First-principles data

MnSeO4 (Cmcm)
functional: r2SCAN+U
formation energy: -1.31 eV per atom

FeLiN (Pnma)
functional: r2SCAN+rVV10
computed minimum direct band gap: 0.46 eV